Pt2Te3 (R-3m), at 600 K by r2SCAN+rVV10 (remark: metallic, and in good metals electrons carry most of the heat; by r2SCAN, their part is 27 W/(m K) at 300 K; the lattice part leaves out scattering by electrons, so may be too high) → lattice thermal conductivity κ_L 4.8 W/(m·K), lattice thermal conductivity without isotope scattering 4.8 W/(m·K), lattice thermal conductivity of a polycrystal with 100 nm grains 3.7 W/(m·K), phonon thermal diffusivity 2.8 mm²/s, isochoric heat capacity per unit volume 1.71 MJ/(m³ K), heat-capacity-weighted anharmonic phonon linewidth as a percentage of frequency 1.2
orthorhombic Ca2 Hf1 S4 (No. 65), 600 K by r²SCAN → a-axis lattice thermal conductivity 2.2 W/(m·K), b-axis lattice thermal conductivity 2.0 W/(m·K), c-axis lattice thermal conductivity 4.2 W/(m·K)
Cu3(SeO3)2Br2 (C2/m), at 300 K by r2SCAN+rVV10 → b-axis lattice thermal conductivity 3.2 W/(m·K)
Ca3Se2S (Immm), at 300 K by r2SCAN+rVV10 → a-axis lattice thermal conductivity 11 W/(m·K), b-axis lattice thermal conductivity 13 W/(m·K), c-axis lattice thermal conductivity 9.9 W/(m·K)
monoclinic Cu2 In2 S1 Te3 (No. 5), 300 K by r2SCAN+rVV10 → a-axis lattice thermal conductivity 5.8 W/(m·K), b-axis lattice thermal conductivity 5.4 W/(m·K), c-axis lattice thermal conductivity 5.7 W/(m·K)
orthorhombic S4 Sr1 Tb2 (No. 62), 600 K by r²SCAN → lattice thermal conductivity κ_L 1.1 W/(m·K), lattice thermal conductivity without isotope scattering 1.1 W/(m·K), lattice thermal conductivity of a polycrystal with 100 nm grains 0.93 W/(m·K), phonon thermal diffusivity 0.67 mm²/s, isochoric heat capacity per unit volume 1.64 MJ/(m³ K), heat-capacity-weighted anharmonic phonon linewidth as a percentage of frequency 5.2
tetragonal Cl4 Cs2 Pd1 (No. 123), 300 K by r2SCAN+rVV10 → lattice thermal conductivity κ_L 0.78 W/(m·K), lattice thermal conductivity without isotope scattering 0.78 W/(m·K), lattice thermal conductivity of a polycrystal with 100 nm grains 0.61 W/(m·K), phonon thermal diffusivity 0.71 mm²/s, isochoric heat capacity per unit volume 1.10 MJ/(m³ K), heat-capacity-weighted anharmonic phonon linewidth as a percentage of frequency 6.2
orthorhombic Ga1 K1 O6 Se2 (No. 62), 300 K by r²SCAN → a-axis lattice thermal conductivity 1.4 W/(m·K), b-axis lattice thermal conductivity 3.4 W/(m·K), c-axis lattice thermal conductivity 1.1 W/(m·K)